When RbSnF3 (rubidium tin fluoride) (#148) is calculated with vdW-DF-cx, the net moment is 0.0 μB per atom.
When La6MgCo2 intermetallic (#71) is calculated with DFT-r2SCAN, the net moment is 0.0 μB per atom.
We ran DFT-r2SCAN on Ta2CCl2 (#164) and found that its net moment is 0.0 μB per atom.
When Ir2InB2 (I4/mmm) is calculated with DFT-r2SCAN, the net moment is 0.0 μB per atom.
When LaYPd4 intermetallic (#63) is calculated with DFT-r2SCAN, the net moment is 0.0 μB per atom.
When wurtzite CoO (#186) is calculated with r2SCAN+U, the net moment is 0.0 μB per atom.
When CoNi7 intermetallic (#225) is calculated with DFT-r2SCAN, the net moment is 0.9 μB per atom.
We ran r2SCAN+rVV10 on Ag4P2S7 (C2/c) and found that its net moment is 0.0 μB per atom.
We ran DFT-r2SCAN on Sr2VO4Br (Pbcm) and found that its net moment is 0.0 μB per atom.
We ran DFT-r2SCAN on Li2B (lithium boride) (#164) and found that its net moment is 0.0 μB per atom.
We ran r2SCAN+U on Ga8CrV7O24 (gallium chromium vanadium oxide) (#164) (remark: the magnetic order is undecided) and found that its net moment is 0.4 μB per atom.
We ran DFT-r2SCAN on Mn9Ga7 intermetallic (#99) and found that its net moment is 0.3 μB per atom.
We ran r2SCAN+D4 on Ta3NbSe2 (P4mm) and found that its net moment is 0.0 μB per atom.
When Ta2V3Mn (R-3m) is calculated with DFT-r2SCAN, the net moment is 0.0 μB per atom.
We ran DFT-r2SCAN on sulvanite-type Cu3TaS4 (P-43m) and found that its net moment is 0.0 μB per atom.
We ran r2SCAN+U on CaCu2O4 (I41/a) and found that its net moment is 0.0 μB per atom.
We ran DFT-r2SCAN on rock-salt NbC and found that its net moment is 0.0 μB per atom.
When RbBrF4 (#140) is calculated with r2SCAN+U, the net moment is 0.0 μB per atom.
When Zn2WO4 (C2/c) is calculated with r2SCAN+U+rVV10, the net moment is 0.0 μB per atom.
We ran r2SCAN+rVV10 on TlTeS (P1) and found that its net moment is 0.0 μB per atom.
When BiScSe3 (R3m) is calculated with vdW-DF3-opt2, the net moment is 0.0 μB per atom.
When zircon-type YVO4 is calculated with DFT-HSE06, the net moment is 0.0 μB per atom.
When GdTh5 (Cmmm) is calculated with DFT-r2SCAN, the net moment is 0.0 μB per atom.
We ran DFT-r2SCAN on Ti2NbAlB8 (titanium niobium aluminum boride) (#191) and found that its net moment is 0.0 μB per atom.
When Y4CN (Imma) is calculated with r2SCAN+rVV10, the net moment is 0.0 μB per atom.
We ran DFT-r2SCAN on Hf4CoBi2 intermetallic (#140) and found that its net moment is 0.0 μB per atom.
We ran DFT-r2SCAN on Ti3Al2O (titanium aluminum oxide) (#213) and found that its net moment is 0.0 μB per atom.
We ran DFT-r2SCAN on Fe4Al3 intermetallic (#1) (remark: the magnetic order is undecided) and found that its net moment is 0.0 μB per atom.
When Zr4GeSi7 (#2) is calculated with DFT-r2SCAN, the net moment is 0.0 μB per atom.
When LaBiO4 (lanthanum bismuth oxide) (#14) is calculated with r2SCAN+rVV10, the net moment is 0.0 μB per atom.
We ran DFT-r2SCAN on TmCu4Al8 intermetallic (#139) (remark: 4f moments left out) and found that its net moment is 0.0 μB per atom.
We ran r2SCAN+rVV10 on Ca5ZnO6 (calcium zinc oxide) (#12) and found that its net moment is 0.0 μB per atom.